formula, symmetry, method, remark, result
CaSn4, "Cmcm, orthorhombic", DFT-r2SCAN, "metallic, and in good metals electrons carry most of the heat", bulk over shear modulus 3.18; longitudinal sound speed 3.28 km/s; transverse sound speed 1.54 km/s; mean sound speed 1.74 km/s; Debye temperature 171 K; minimum lattice thermal conductivity 0.39 W/(m K)
Pd4Pt5Zn4, "I4/m, tetragonal", DFT-r2SCAN, -, nearest neighbours (Pt–Zn) 2.61 Å; nearest neighbours (Pd–Zn) 2.67 Å
AgSn6Sr2, "Amm2, orthorhombic", DFT-r2SCAN, -, mean Bader basin volume (Sr) 20.7 Å³; mean Bader basin volume (Ag) 24.6 Å³; mean Bader basin volume (Sn) 33.2 Å³
Au6SnZn8, "R-3, rhombohedral", DFT-r2SCAN, -, mean Bader charge (Au) -0.84 e; mean Bader charge (Zn) 0.55 e; mean Bader charge (Sn) 0.63 e
CsCu3S5Sc2, "Cmcm, orthorhombic", DFT-r2SCAN, -, hole mass (along a) 0.72 m_e; hole mass (along c) 1.0 m_e; hole mass (along b) 3.0 m_e
C4H6N2O, "Fdd2, orthorhombic", r²SCAN+rVV10, -, hole mass (along b) 2.1 m_e; hole mass (along c) 3.5 m_e; hole mass (along a) 3.8 m_e
Ti6FeCo, I4/mmm, DFT-r2SCAN, -, states at the Fermi level 1.02 per eV per atom
Y8RhAu2, C2/m, DFT-r2SCAN, -, plasma frequency 1.87 eV; rms Fermi velocity 2.42 ×10⁵ m/s; resistivity times mean free path 35.9 ×10⁻¹⁶ Ω m²; lowest plasma frequency 1.72 eV; highest plasma frequency 2.04 eV; resistivity times mean free path along best axis 32.0 ×10⁻¹⁶ Ω m²
GeS2Sn, "Pm, monoclinic", r²SCAN+SOC, -, valence spin splitting 15 meV; conduction spin splitting 0.00 meV; conduction spin splitting coefficient α 0.17 eV Å
AgCl6NaTi, "P312, trigonal", r²SCAN+SOC, -, valence spin splitting 42 meV; valence spin splitting coefficient α 0.36 eV Å; conduction spin splitting 0.00 meV
Chevrel-phase Mo6Se8Tl, -, DFT-r2SCAN, -, field gradient Vzz (Tl) -14.4 ×10²¹ V/m²; field gradient's asymmetry (Tl) 0.00; field gradient Vzz (Mo) -2.38 ×10²¹ V/m²; field gradient's asymmetry (Mo) 0.57; quadrupole coupling size (Mo) 1.27 MHz; highest NQR line (Mo) 0.360 MHz
InSc6Zn, "P4/mmm, tetragonal", DFT-r2SCAN, -, reflectance (450 nm) 39 %; reflectance (550 nm) 53 %; reflectance (633 nm) 59 %; reflectance (650 nm) 60 %
Al2Br8RbTl, "R-3, rhombohedral", r²SCAN+rVV10, -, mean Bader basin volume (Rb) 30.8 Å³; mean Bader basin volume (Tl) 33.8 Å³; mean Bader basin volume (Al) 5.3 Å³; mean Bader basin volume (Br) 41.5 Å³
C2GeNb4Sb, "P-6m2, hexagonal", DFT-r2SCAN, -, colour CIELAB (L*) 77; colour CIELAB (a*) 3; colour CIELAB (b*) 0.00; colour CIELAB (C*) 3
dipotassium tetrafluoroberyllate, "Pnma, orthorhombic", DFT-r2SCAN, -, electron mass (along b) 0.56 m_e; electron mass (along c) 0.56 m_e; electron mass (along a) 0.59 m_e
γ-iron(III) oxyhydroxide, "Cmc21, orthorhombic", r²SCAN+U+rVV10, -, mean spins with what they induce (Fe) 5 μB
Mg2Pt9Sb, "P4/mmm, tetragonal", DFT-r2SCAN, -, states at the Fermi level per eV per atom of its element (Pt 5d) 0.72; states at the Fermi level per eV per atom of its element (Sb 5s) 0.015; states at the Fermi level per eV per atom of its element (Sb 5p) 0.14
FeSn3, I41/acd, DFT-r2SCAN, -, shear modulus 35.1 GPa; Young's modulus 87.6 GPa; Poisson ratio 0.25; density 7.49 g/cm³; hydrostatic bulk modulus 58.2 GPa; universal anisotropy index 0.55
C2H5ClN6PbS, P21/c, r²SCAN shifted to the HSE06 gap+SOC, -, refractive index at long wavelengths 1.98; electronic permittivity 3.94; refractive index at 589 nm 2.05; birefringence at long wavelengths 0.098; birefringence at 589 nm 0.092; Abbe number 18
Sr3ZnSi2, P21/c, DFT-r2SCAN, -, mean Bader basin volume (Sr) 23.7 Å³; mean Bader basin volume (Zn) 30.8 Å³; mean Bader basin volume (Si) 47.9 Å³
Ag3Au2Sr, "P6/mmm, hexagonal", DFT-r2SCAN, -, nearest neighbours (Ag–Au) 2.83 Å; nearest neighbours (Sr–Au) 3.27 Å
PbPaUS6, P-31c, DFT-HSE06, -, computed least direct gap 1.42 eV
AgBaO2, "P4/mmm, tetragonal", DFT-r2SCAN, -, daylight through a 10 nm film 89 %; width of hyperbolic range 1.75 eV; mean interband ε2 from 800 to 2500 nm 0.30
IO6PbPd, "C2, monoclinic", DFT-r2SCAN, -, energy above hull 32 meV/atom; cohesive energy 3.39 eV/atom; density 6.82 g/cm³; formation energy with spin-orbit coupling -0.536 eV/atom
As6Ce2Sr3Th, "C2/m, monoclinic", r²SCAN+rVV10, -, energy of formation -1.55 eV/atom
sumanene (C21H12), -, r²SCAN+rVV10, -, energy above hull 208 meV/atom; cohesive energy 5.66 eV/atom; density 1.51 g/cm³
K2TlPdF6, C2/m, DFT-HSE06, -, computed band gap 2.07 eV
BiInSn2, "Pmmn, orthorhombic", r²SCAN+rVV10, -, nearest neighbours (In–Bi) 3.06 Å; nearest neighbours (Sn–Sn) 3.06 Å
Fe3NiY2, "R-3m, rhombohedral", DFT-r2SCAN, -, quadrupole coupling size (Ni) 8.49 MHz; highest NQR line (Ni) 4.24 MHz
Cr2CuO5, "C2/c, monoclinic", r²SCAN+U, -, magnetisation 0.44 T; spin polarisation at Fermi level 100 %
YSc3Rh, Pmmn, DFT-r2SCAN, -, bulk modulus 61 GPa
F3Xe, "P21/c, monoclinic", r²SCAN shifted to the HSE06 gap+SOC, -, refractive index at 589 nm (along b) 1.69; refractive index at 589 nm (at 42° from c) 1.76; refractive index at 589 nm (at 45° from a) 1.85